DFT results

crystal	system	method	remark	segregation energy from its most stable form, which pushes one Co off its site into an interstice, in bulk CoSi2 (negative if bound) [eV]
interstitial B at the coincidence interface of Si-terminated CoSi2(111) with β-Si3N4(0001)	most stable interstitial site that displaces no host atom, one solute atom per 0.49 nm², matched at 4:1 surface cells, rotated by 0°, Si3N4 strained by -1.2% and -1.2%	r²SCAN	not checked against measurements; an idealized interface, with no sites tried inside the Si3N4; it's nearly two separate defects in one place; depends on the coverage, as the cell is narrow	0.29